Calculated properties

LC-ωPBE predicts that a Si dangling bond (backed by two Si and one Ge, a centre of the Pb family) near the interface of SiO2 on Si0.75Ge0.25(001) strained to Si (0.9 Å into the Si0.75Ge0.25 from interface 1, total charge 0, reaction: Si• + H2S → Si-SH + H) (remark: one path at one site in one model; the bonds that change differ from those named; the released atom ends up bonded, not free; an end point may not be fully relaxed; not checked against measurements) has an E$_{IS}$ relative to neutral DB + H$_2$S(g) of 0.68 eV, a ΔE$_{TS}$ vs. DB⁰ + H$_2$S(g) of 1.40 eV and an E$_{FS}$ relative to neutral DB + H$_2$S(g) of 0.23 eV.